First-principles data

According to revTPSS, TaMn₃Co₄ [I4/mmm, #139] has a calculated band gap of 0.00 eV. According to HSE, Rb₃VS₄ [I4̄3m, #217] has a calculated band gap of 2.61 eV. According to r²SCAN, MnTlAs [P4/nmm, #129] has a calculated band gap of 0.00 eV. According to r2SCAN+rVV10, Ga₃Se₄ [P2/m, #10] has a calculated band gap of 0.82 eV. At the HSEsol level, dicalcium silicide (Ca₂Si) [Fm3̄m, #225] shows a calculated band gap of 0.97 eV. Experiment gives Ca2Si (Pnma) a band gap of 0.9 eV (298 K, from conductivity slope or optical absorption edge, not stated which). At the r²SCAN level, CrAgIn8 [P4/nmm] shows a calculated band gap of 0.00 eV. At the r2SCAN+D4 level, LaTaN₂S [P4mm, #99] shows a calculated band gap of 1.10 eV. According to r2SCAN+U, K2Co(SeO3)2 [C2/m] has a calculated band gap of 2.88 eV. According to r²SCAN, Ca₄Nd₄Cu₃Al₂O₁₆ [I4/mmm, #139] (remark: 4f levels left out) has a calculated band gap of 0.31 eV. At the r²SCAN level, YZn₄Ge₂ [P3̄m1, #164] shows a calculated band gap of 0.00 eV. According to HSE, In₄C₄PH₁₂ClF₁₂ [Cm, #8] has a calculated band gap of 3.82 eV. At the DD-RSH-CAM level, CrVO4-type aluminum orthophosphate shows a calculated band gap of 10.02 eV. Experiment gives AlPO4 (phase not stated) an optical gap of 8.1 eV. At the r²SCAN level, Li₈TiP₄ [P4₂mc, #105] shows a calculated band gap of 1.40 eV. According to r2SCAN+rVV10, LaCu₃O₂(CO₃) [P3m1, #156] has a calculated band gap of 1.32 eV. At the r²SCAN level, Ta₆Ni₇Sn₇ [R3, #146] shows a calculated band gap of 0.00 eV. According to r²SCAN, MnAgAl2 [P4/mmm] has a calculated band gap of 0.00 eV.